{"formula": "BaPtIn₂", "sg": "Cmcm, orthorhombic", "xc": "r2SCAN", "Ba 5d partial density of states at the Fermi level per eV per Ba atom": 0.36, "Pt 5d partial density of states at the Fermi level per eV per Pt atom": 0.19, "In 5s partial density of states at the Fermi level per eV per In atom": 0.052, "In 5p partial density of states at the Fermi level per eV per In atom": 0.42}
{"formula": "CsH₂TeCl₈", "sg": "P-1, triclinic", "xc": "r2SCAN+rVV10", "H 1s partial density of states at the Fermi level per eV per H atom": 0.002, "Te 5s partial density of states at the Fermi level per eV per Te atom": 1.74, "Te 5p partial density of states at the Fermi level per eV per Te atom": 0.005, "Cl 3p partial density of states at the Fermi level per eV per Cl atom": 0.82}